DFT results

Task: estimate the DFT-r2SCAN result for rhombohedral Bi1 Nb3 O24 P6 (R3).
Answer: high-frequency relative permittivity 3.41, ionic contribution to the dielectric constant 8.46, refraction index 1.85, refractive index anisotropy (Δn) 0.036, R (below Eg) 0.088 and high-frequency polarizability α∞ 52.9 Å³ per formula unit

Task: estimate the r²SCAN with spin–orbit coupling result for electrons as charge carriers in rhombohedral thallium(I) chlorate (R3m).
Answer: S at carrier concentration 1e+18 cm⁻³ and T = 600 K -734 uV/K, S at carrier concentration 1e+19 cm⁻³ and T = 600 K -536 uV/K, S at carrier concentration 1e+20 cm⁻³ and T = 600 K -340 uV/K and S at carrier concentration 1e+21 cm⁻³ and T = 600 K -159 uV/K

Q: What does DFT-HSE06 give for Zr 3d5/2 in lanthanum zirconate pyrochlore?
A: The binding energy with respect to the top of the valence band is 177.52 eV.

Task: estimate the r²SCAN+U+rVV10 result for FeOCl (Pmmn).
Answer: vibrational free energy at 50 K 53 meV atom⁻¹, vibrational free energy at 100 K 51 meV atom⁻¹, vibrational free energy at 200 K 39 meV atom⁻¹, vibrational free energy at 298 K 19 meV atom⁻¹, vibrational free energy at 600 K -82 meV atom⁻¹ and vibrational free energy at 1000 K -274 meV atom⁻¹

Task: estimate the DFT-r2SCAN result for hexagonal Ta5N6 (tantalum nitride) (P6_3/mcm) (300 K) (remark: metallic, and in good metals electrons carry most of the heat; the lattice part leaves out scattering by electrons, so may be too high).
Answer: κe (Wiedemann–Franz, 300 K) 5.3 W/m-K, lattice component of thermal conductivity (κl) 11 W/m-K, monoisotopic lattice thermal conductivity 11 W/m-K, κL at 100 nm grain size 7.1 W/m-K, thermal diffusivity due to phonons 4.0 mm²/s, constant-volume heat capacity 2.77 MJ/(m³ K) and heat-capacity-weighted anharmonic linewidth-to-frequency ratio in percent 0.92

Task: estimate the HSE06 with spin–orbit coupling result for orthorhombic Ag2 Si1 Sn1 Te4 (Fmm2).
Answer: intrinsic σ/τ along the a axis at 600 K 0.0076 ×10¹⁸ per Ω m s, intrinsic σ/τ along the a axis at 900 K 0.14 ×10¹⁸ per Ω m s, σb/τ (undoped, 600 K) 0.0057 ×10¹⁸ per Ω m s, σb/τ (undoped, 900 K) 0.10 ×10¹⁸ per Ω m s, ratio of c-axis electrical conductivity to relaxation time at 600 K without doping 0.0041 ×10¹⁸ per Ω m s and ratio of c-axis electrical conductivity to relaxation time at 900 K without doping 0.070 ×10¹⁸ per Ω m s

Task: estimate the r²SCAN with spin–orbit coupling result for electrons in CsCl-type TlI (Pm-3m) (remark: The undoped crystal's own electrons and holes change the coefficient by 10 μV/K or more up to 10¹⁸ per cm³ at 900 K, and the second set's often at heavier doping and lower temperature too. Those values hang on the gap, and on giving electrons and holes the same relaxation time. r2SCAN usually makes a gap too narrow. HSE06 gives these bands a gap of 1.26 eV).
Answer: S at carrier concentration 1e+18 cm⁻³ and T = 900 K -454 uV/K, S at carrier concentration 1e+19 cm⁻³ and T = 900 K -280 uV/K and S at carrier concentration 1e+20 cm⁻³ and T = 900 K -116 uV/K

Task: estimate the DFT-r2SCAN result for monoclinic Na5TaO5 (sodium tantalum oxide) (C2/c) (300 K).
Answer: κL along a in a single 100 nm grain 2.7 W/m-K, lattice thermal conductivity along the b axis within a single 100 nm grain 2.0 W/m-K and intragrain lattice thermal conductivity along c for a grain size of 100 nm 2.3 W/m-K

Task: estimate the DFT-r2SCAN result for orthorhombic Ge1 O1 Se2 Sr1 (P2_12_12_1) (600 K).
Answer: phonon frequency at which cumulative κ_lat reaches 50% of the total 33 cm^-1 and phonon frequency at which cumulative κ_lat reaches 90% of the total 228 cm^-1

Task: estimate the r²SCAN+rVV10 result for rhombohedral As1 Ga1 In1 P1 (R3m) (300 K).
Answer: third-order force as a percentage of the second-order force for classical thermal displacements 17, four-phonon scattering as a percentage of all scattering of heat-carrying phonons 14 and tunnelling contribution as a percentage of thermal conductivity 0.00

Q: What does HSE06 with spin–orbit coupling give for electrons as charge carriers in hexagonal silver monofluoride (P6_3/mmc)?
A: The S at carrier concentration 1e+18 cm⁻³ and T = 600 K is -477 uV/K, the S at carrier concentration 1e+19 cm⁻³ and T = 600 K is -282 uV/K and the S at carrier concentration 1e+20 cm⁻³ and T = 600 K is -112 uV/K.

Q: What does r²SCAN+rVV10 give for MgZrSe3 (P21/m) (at 600 K)?
A: The κL along a in a single 100 nm grain is 0.69 W/m-K, the lattice thermal conductivity along the b axis within a single 100 nm grain is 1.5 W/m-K and the intragrain lattice thermal conductivity along c for a grain size of 100 nm is 0.96 W/m-K.